Formula & Symmetry & Method & Result \\
\hline
Rh$_{2}$In$_{2}$Ga & Immm & r²SCAN & ρ × λ (worst axis) 18.3 ×10⁻¹⁶ Ω m² \\
La$_{2}$AuSn & Amm2 & r²SCAN & ρ × λ (worst axis) 37.0 ×10⁻¹⁶ Ω m² \\
Ti$_{4}$C$_{2}$Se & Cmcm & r²SCAN & ρ × λ (worst axis) 26.8 ×10⁻¹⁶ Ω m² \\
CoTe$_{2}$ & P6$_{3}$mc & r2SCAN+rVV10 & ρ × λ (worst axis) 66.4 ×10⁻¹⁶ Ω m² \\
V$_{3}$Ga$_{2}$Al & Cmmm & r²SCAN & ρ × λ (worst axis) 16.8 ×10⁻¹⁶ Ω m² \\
Sr2CuPtO6 & P21/c & r2SCAN+U & ρ × λ (worst axis) 77.0 ×10⁻¹⁶ Ω m²; degree of transport spin polarisation -100 % \\
Sr$_{2}$PtP$_{2}$ & C2/m & r²SCAN & ρ × λ (worst axis) 324 ×10⁻¹⁶ Ω m² \\
La$_{6}$Bi$_{3}$Sb$_{2}$Se & C2/m & r2SCAN+rVV10 & ρ × λ (worst axis) 59.4 ×10⁻¹⁶ Ω m² \\
Ra$_{2}$YCr$_{3}$O$_{8}$ & P4/mmm & r2SCAN+U & ρ × λ (worst axis) 732 ×10⁻¹⁶ Ω m²; degree of transport spin polarisation 43 % \\
Ti$_{2}$RhPt & P4/mmm & r²SCAN & ρ × λ (worst axis) 10.7 ×10⁻¹⁶ Ω m² \\
HfRh$_{6}$Ga$_{5}$ & Cmmm & r²SCAN & ρ × λ (worst axis) 34.1 ×10⁻¹⁶ Ω m² \\
TaMnSi & P$\bar{6}$2m & r²SCAN & ρ × λ (worst axis) 38.8 ×10⁻¹⁶ Ω m² \\
Au3In4 & C2/m & r²SCAN & ρ × λ (worst axis) 15.5 ×10⁻¹⁶ Ω m² \\
Mg$_{2}$Hf$_{3}$Ag$_{2}$ & Cmmm & r²SCAN & ρ × λ (worst axis) 32.7 ×10⁻¹⁶ Ω m² \\
FrEuMnSe$_{3}$ & Cmcm & r2SCAN+rVV10 & ρ × λ (worst axis) 609 ×10⁻¹⁶ Ω m²; degree of transport spin polarisation 100 % \\
Sc$_{2}$Hf$_{2}$N$_{3}$ & C2/m & r²SCAN & ρ × λ (worst axis) 22.3 ×10⁻¹⁶ Ω m² \\
Pa$_{8}$ZrS$_{17}$ & C2/m & r²SCAN & ρ × λ (worst axis) 127 ×10⁻¹⁶ Ω m²; degree of transport spin polarisation 100 % \\
Zr$_{2}$CuSb & P2$_{1}$/m & r²SCAN & ρ × λ (worst axis) 31.6 ×10⁻¹⁶ Ω m² \\
Sr$_{2}$CaNi$_{9}$ & R$\bar{3}$m & r²SCAN & ρ × λ (worst axis) 29.8 ×10⁻¹⁶ Ω m²; degree of transport spin polarisation 9 % \\
PrCoIn$_{5}$ & P4/mmm & r²SCAN & ρ × λ (worst axis) 31.1 ×10⁻¹⁶ Ω m² \\
V$_{2}$PtGa & P4/mmm & r²SCAN & ρ × λ (worst axis) 10.4 ×10⁻¹⁶ Ω m² \\
MoRh$_{5}$Pt$_{2}$ & Pbam & r²SCAN & ρ × λ (worst axis) 10.9 ×10⁻¹⁶ Ω m² \\
Sc2CrAlC & P4/mmm & r²SCAN & ρ × λ (worst axis) 44.2 ×10⁻¹⁶ Ω m² \\
Sc$_{4}$W$_{2}$Zn$_{3}$C$_{3}$ & C2/c & r²SCAN & ρ × λ (worst axis) 33.7 ×10⁻¹⁶ Ω m² \\